Computed values

We ran PET-MAD-S 1.6 (machine-learned potential) on Rb2PtTe2 (Immm) and found that its volume is 35.4 Å³/atom.
We ran r2SCAN+rVV10 on SrCaPb2O6 (Pmc21) and found that its mean electron mass is 0.50 m_e.
We ran GGA-PBEsol on cubic Laves phase YIr2 and found that its density is 14.94 g/cm³, its mean distance to the nearest neighbour is 2.802 Å, its lattice constant a is 7.494 Å and its mean distance from the Y site to its 16 nearest neighbours is 3.141 Å. In the lab, it shows a = 7.524 Å (C15 Cu2Mg type).
We ran PBEsol+D3 on PbFCl-type lanthanum fluoride sulfide and found that its computed band gap is 1.34 eV. Experiment gives it an optical gap of 3.0 eV (tetragonal, PbFCl type, diffuse reflectance).